First-principles data

Calculations on Ni alloyed with Al (T = 600 K) with DFT-r2SCAN yield a Gibbs energy of GB segregation of -0.141 eV, a GB segregation energy at the energetically preferred site of -0.189 eV and a volume change per solute atom of 1.79 Å³.
Calculations on Ti in Ni at 600 K with DFT-r2SCAN yield a Gibbs energy of GB segregation of -0.404 eV, a GB segregation energy at the energetically preferred site of -0.504 eV and a volume change per solute atom of 3.92 Å³.
With DFT-r2SCAN, we obtain for Pd in Cu at 750 K a Gibbs energy of GB segregation of -0.184 eV, a GB segregation energy at the energetically preferred site of -0.374 eV and a volume change per solute atom of 4.03 Å³.
Calculations on La in Cu at 800 K with DFT-r2SCAN yield a Gibbs energy of GB segregation of -1.87 eV, a GB segregation energy at the energetically preferred site of -2.42 eV and a volume change per solute atom of 22.4 Å³.
With DFT-r2SCAN, we obtain for Cu alloyed with Na (T = 600 K) a Gibbs energy of GB segregation of -0.753 eV, a GB segregation energy at the energetically preferred site of -0.889 eV and a volume change per solute atom of 7.10 Å³.
With DFT-r2SCAN, we obtain for Ag alloyed with C (T = 700 K) a Gibbs energy of GB segregation of -0.176 eV, a GB segregation energy at the energetically preferred site of -0.491 eV and a volume change per solute atom of 10.6 Å³.
Calculations on Cu alloyed with Ta (T = 450 K) with DFT-r2SCAN yield a Gibbs energy of GB segregation of -0.616 eV, a GB segregation energy at the energetically preferred site of -0.716 eV and a volume change per solute atom of 7.86 Å³.
With DFT-r2SCAN, we obtain for Al alloyed with F (T = 650 K) a Gibbs energy of GB segregation of -0.759 eV, a GB segregation energy at the energetically preferred site of -0.688 eV and a volume change per solute atom of 4.63 Å³.